Computed values

Q: What does DFT (r2SCAN) give for the (101) face of Br4 Co1 Cu2 (space group No. 121) (film thickness 4.9 Å)?
A: The surface formation energy is 0.13 J/m2.